Simulation summary

Mg₁₂Cd₂Zn₄Ni₃O₂₁ (#8)
functional: r2SCAN+U
computed Eg: 2.61 eV